* Li4CrVTe2O12 (space group P1): r²SCAN site moments (Cr) 2.35 μB, site moments (V) 0.04 μB
* LaCo2CmO6 (space group Pmc21): r2SCAN+U site moments (Co) 0.10 μB